We ran DFT-r2SCAN on a (010)-oriented Sr3RuC4 surface (C2/m) (7.5 Å thick film) and found that its γ_surf is 1.09 J m⁻².